DFT results

O vacancy with added 2 F near the interface of SiO2 on the polar faces of 4H-SiC, 3.1 Å into the amorphous SiO2 from interface 1, the Si face, (0001), of 4H-SiC against SiO2; hybrid DFT (HSE06) (remark: one site in one model; shallow levels aren't counted; its depth differs with its charge); stable charge state q for all Fermi levels in the 4H-SiC gap 0.00 e